First-principles data

HSE06 + Boltzmann transport with a constant mean free path predicts that TaNi3 (Pmmn) (r2SCAN structure, axes a < c < b) (remark: the same calculation in r2SCAN missed its lab check; so anisotropic that a polycrystal's value can lie far from the mean) has a 295 K Hall concentration (unsigned, from the mean Hall coefficient) of 8.25 ×10²² cm⁻³ and a μ_Hall/ℓ (T = 295 K, MFP ℓ in nm) of 0.553 cm2/V·s.
r2SCAN+rVV10 gives the etch step (*Si)3SiF + F(g) → (*Si)2SiF2 + *Si• (F• breaking the Si-Si back bond) on Si(111) whose top-layer Si atoms each carry one H (surface unit cell of 1.15 nm²) a zero-point energy correction to the reaction energy, from separated reactants to product of 0.06 eV.
transition-state theory on rev-vdW-DF2//r2SCAN+rVV10 predicts that the reaction O-H* + Ru(tmm)(CO)3 → O-Ru(CO)3(tmm·H)* (Ru(tmm)(CO)3 = tricarbonyl(trimethylenemethane)ruthenium) at a full inhibitor layer of butanoic acid (bound by nPrCOOH + OH* → C4H7O2* + H2O; 3.4 per nm²), less one molecule per cell, on amorphous SiO2 with 4.1 OH per nm² (1.45 nm² cell, gas at 10 Pa) (remark: not checked against measurements; an unconfirmed saddle; one patch of a glass that a learned potential made; the product can fall back, so it assumes a further step that takes 1 s; the slab has a lower form; with estimated vibrations) has a log10 of the net rate per site in s⁻¹ at 150 °C, ignoring competing reactions of -8.9, a log10 of the net rate per site in s⁻¹ at 250 °C, ignoring competing reactions of -10.0 and a log10 of the net rate per site in s⁻¹ at 350 °C, ignoring competing reactions of -10.7.
r2SCAN meta-GGA predicts that Ag_i migration in Mo1 N1 (Pnma, orthorhombic) (axes b < c < a) (remark: not checked against measurements; the perfect host can distort, which makes this less sure) has an energy barrier for migration parallel to [010] of 2.55 eV, an in-plane migration barrier, (001) plane of 2.90 eV, an activation energy for migration in three dimensions of 2.95 eV, a formation energy of the highest transition state for Ag migration, referenced to bulk Ag of 12.62 eV, a ΔE (true interstitial − most stable form, on a host atom's site) of 1.79 eV and a diffusion barrier between interstitial sites, excluding paths that rest on a host atom's site of 1.11 eV.
r2SCAN meta-GGA gives Mn on Ga's site next to a vacancy of Ga in wurtzite GaN (P63mc) (net spin 3 μB at charge -2 and 4 μB at charge -3) (remark: such energies were too low in their lab check) an optical ionization energy (vertical) for electron detrapping from charge -3 of 0.72 eV and an E_em for hole capture at q = -3 (vertical, if radiative) of 1.64 eV.
r2SCAN-D4/SMD//B3LYP-D4 gives the aqueous cleavage of the Si-O bond of SiF3-OSiH3 (a cluster model of SiO2) by HF2⁻ (3 further explicit waters, etchant at 1 mol/L, an alternative to the lowest path found, associative path) (remark: this method missed its lab check; rough, as a constrained structure stands in for a saddle) an effective activation Gibbs energy at 25 °C (maximum rise above the lowest preceding minimum, reactants included) of 28.7 kJ mol⁻¹.
r2SCAN with HSE06 band edges gives Ta at an interstitial site in monoclinic HfO2 (under the most favourable growth conditions for the dopant, Δμ_Ta = 0 eV relative to the elemental phase) (remark: a lower state may be missing; not checked against measurements) a formation energy in the +2 charge state with the Fermi level at the valence band maximum of -2.05 eV, a formation energy in the +1 charge state with the Fermi level at the valence band maximum of 1.95 eV, a formation energy in the 0 charge state with the Fermi level at the valence band maximum of 6.47 eV and a formation energy in the -1 charge state with the Fermi level at the valence band maximum of 11.38 eV.
DFT (PBEsol) predicts that C at the B position in zincblende BP (F-43m, cubic) (uncharged, spin magnetic moment 1 μ_B) (remark: from a small supercell, whose images affect the defect strongly) has a nearest-neighbor C–P distance (4 P atoms) of 1.94 Å.
RPBE//rev-vdW-DF2 predicts that I atom transfer from adsorbed SiF2I to the Si-terminated TaSi2(10-12) surface, leaving SiF2* has an energy barrier for the surface reaction from the adsorbed initial state of 0.15 eV.
r2SCAN meta-GGA predicts that an O atom (bonded to 3 In and 1 Zn; 2.72 Å from the defect) at an O vacancy holding one H (charge +1; as H on metal; the missing O was bonded to 1 In and 3 Zn; nearest metals Zn at 1.7 Å, In at 2.2 Å, Zn at 2.4 Å, Zn at 2.5 Å and In at 3.3 Å) in indium zinc oxide (amorphous, 1 In per 1 Zn) (remark: not checked against measurements; a learned potential made the glass; without the cell's charged background, about 0.2 eV higher per unit of positive charge; with the core hole its sign may differ) has an initial-state O 1s core-level binding energy shift relative to the O average in the defect-free film of 0.47 eV and an O 1s binding energy shift without final-state effects, relative to the same atom in the absence of the defect of -0.06 eV.
ωB97X-D3(BJ) gives the transition state of the gas-phase abstraction reaction between Al(CH3)3 and CH3 to give Al(CH2)(CH3)2 and CH4 (reaction path with spin multiplicity 2) a d(C–H) of the breaking bond of 1.30 Å, a breaking-bond C-H MBO of 0.56, a d(C–H) of the forming bond of 1.42 Å and a Mayer bond order of the incipient C···H bond of 0.47.
rev-vdW-DF2 predicts that dissociation of adsorbed CH3CCHC(CH2)O into CH3CCHCCH2* and O* on Al-terminated θ-CuAl2(001) has a length of the breaking C-O bond in the transition state of 1.97 Å, a TS imaginary mode frequency with a frozen slab (absolute value) of 304 1/cm, a net atomic Bader charges summed over the adsorbate in the transition state of -3.14 e and a ZPE difference between transition state and initial state of -0.06 eV.
ωB97M-V//ωB97X-D3(BJ) predicts that the reaction SnH3Br⁺(g) → SnH3(g) + Br⁺(g) (remark: not checked against measurements) has an energy change on dissociation at 0 K of 5.08 eV.
LC-ωPBE-D3(BJ)/SMD//B3LYP-D4 predicts that the aqueous cleavage of the B-N bond of B(OH)2-NHBH2 (a cluster model of boron nitride) by HF (3 further explicit waters, etchant at 1 mol/L, associative path) (remark: this method missed its lab check) has an effective activation Gibbs energy at 25 °C (maximum rise above the lowest preceding minimum, reactants included) of 65.2 kJ mol⁻¹ and a log10 of the per-bond transition state theory rate in s⁻¹ at 25 °C in 1 M etchant of 1.4.
transition-state theory on r2SCAN+rVV10 (no better than guessing on published processes) gives the initial uptake of tetrakis(dimethylamido)hafnium after the inhibitor aniline (100 Pa; a layer with a one-molecule gap in each cell wherever it stays) on bare W(110) versus amorphous Si3N4 with 4.3 F and 4.3 NH per nm² (precursor at 10 Pa) (remark: this method missed its lab check on sticking probabilities; first steps on ideal surfaces, not a film's selectivity; one patch of a glass that a learned potential made; the slab has a lower form; this approach missed its lab check on selectivity; uptake on W(110) may be too high) a log10 of the uptake rate on W(110) over that on fluorinated Si3N4 (150 °C) of 0.7, a log10 of the uptake rate on W(110) over that on fluorinated Si3N4 (250 °C) of 2.4 and a log10 of the uptake rate on W(110) over that on fluorinated Si3N4 (350 °C) of 3.6.
ωB97M-V//PBE0-D3(BJ) gives gaseous Ni(triaz)2 (triaz: 1,3-diisopropyltriazenido) (remark: a ground state's spin is unsure) a S–T gap (positive when the singlet is lower) of 15.0 kJ mol⁻¹.
r2SCAN meta-GGA predicts that Ag diffusion by exchange with a vacancy in Rh (Fm-3m, cubic) (on the Rh sublattice, in a pair with one Rh vacancy) (remark: this method missed its lab check on differences between solutes) has an activation energy for diffusion including vacancy formation, thermal equilibrium vacancies of 3.48 eV and an E_a for diffusion at constant c_v of 1.64 eV.
r2SCAN+rVV10//rev-vdW-DF2 predicts that the reaction CHOH* → CH* + OH* on Si-terminated CoSi2(111) (remark: not checked against measurements) has a reaction energy with each species adsorbed separately of -0.53 eV.
DFT (PBEsol) gives an ordered alloy with Sn on 1 of 8 Al sites in AlN (P63mc) (wurtzite structure, neutral Al7SnN8 cell of symmetry P3m1) an average lattice constant a (per host unit cell) of 3.169 Å and an average lattice parameter c referred to the host unit cell of 5.147 Å.
transition-state theory on ωB97M-V//r2SCAN+rVV10 predicts that the reaction N-H* + SiMe3(NMe2) → N-SiMe3* + HNMe2 (SiMe3(NMe2) = (dimethylamino)trimethylsilane) on non-crystalline Si3N4 with 4.3 surface NH2 and 4.3 surface NH per square nanometer (at a gas pressure of 10 Pa, in a 1.16 nm² simulation cell) (remark: r2SCAN+rVV10 missed its lab check on sticking probabilities; its edge-sharing tetrahedra may be unusually reactive; one patch of a glass that a learned potential made; the slab has a lower form) has a log10 of the net rate per site in s⁻¹ at 150 °C, ignoring competing reactions of -10.8, a log10 of the net rate per site in s⁻¹ at 250 °C, ignoring competing reactions of -9.1, a log10 of the net rate per site in s⁻¹ at 350 °C, ignoring competing reactions of -8.0 and a log10 of the net rate per site in s⁻¹ at 450 °C, ignoring competing reactions of -7.2.
DFT (PBEsol) gives vacancy-containing Hf0.25Zr0.75O2, antipolar o-phase (Pbca), 1.56% of O lattice sites unoccupied without compensation (fully relaxed Zr24Hf8O63 supercell, one special quasi-random structure) (remark: not checked against measurements) a minimum pseudocubic lattice parameter of 5.015 Å, an intermediate edge length of the pseudocubic cell of 5.055 Å and a maximum pseudocubic lattice parameter of 5.241 Å.
ωB97M-V/C-PCM//B3LYP-D4 gives aqueous-phase Si–C bond cleavage by H2O in Si(OH)3-CH2SiH3 (SiC or SiCO cluster model) (no further explicit waters, etchant at 1 mol/L, an alternative to the lowest path found, dissociative path) (remark: this method missed its lab check) an effective activation Gibbs energy at 25 °C (maximum rise above the lowest preceding minimum, reactants included) of 225.1 kJ mol⁻¹.
r2SCAN meta-GGA gives zinc blende Al0.75Sc0.25N with Ti on 18.8% of the cation sites and compensating vacancies on 6.25% of the cation sites (stress-free, one quasi-random Al24Sc12Ti9N48 cell) (remark: not checked against measurements) a total energy relative to the wurtzite structure of 118.1 meV per formula unit.
r2SCAN-D4//ωB97X-D3(BJ) gives the gas-phase dissociative ionization e⁻ + RuCp(CO)2 → Ru(CO)2 + Cp⁺ + 2 e⁻ (remark: not checked against measurements) a minimum energy thermochemically required for the reaction at 0 K of 12.23 eV.